Calculated properties

C-type Lu₂Si₂O₇ by HSE06+BSE (remark: doubtful) -> electron–hole binding energy of the lowest direct excitonic state 1.003 eV, excitation energy of the lowest-lying bright excitonic state 5.520 eV, n at 589 nm including e–h interaction 1.844 [observed: Lu2Si2O7 (C2/m): refractive index 1.74 (Ce-doped)]
trigonal HfZr₂S₆ [P3̄1m], 2D form, 1-layer by HSE06+BSE -> electron–hole binding energy of the lowest direct excitonic state 0.759 eV, excitation energy of the lowest-lying bright excitonic state 1.979 eV
tetragonal Cu₂CrSe₄ [P4̄2m], 2D form, 1-layer by HSE06+BSE -> electron–hole binding energy of the lowest direct excitonic state 0.769 eV, excitation energy of the lowest-lying bright excitonic state 1.069 eV
monoclinic InSbSe [Pm], 2D form, 1-layer by HSE06+BSE -> electron–hole binding energy of the lowest direct excitonic state 0.622 eV, excitation energy of the lowest-lying bright excitonic state 1.811 eV